Simulation summary

At the r2SCAN on r2SCAN+rVV10 geometries level, an F atom (bonded to S; F-S 1.57 Å; one of 2 alike) of intact adsorbed SF4 on pristine iridium (111) substrate (adsorbate coverage of 0.98 per nm²) (remark: at best metastable, as a reacted form is lower) shows an atoms-in-molecules (AIM) charge on F in the ground state of -0.66 e, a Bader charge on F in the core-hole state, including the charge of the hole of 0.01 e and a core-hole-induced increase in the adsorbate's Bader electron count (overestimates CT) of 0.71.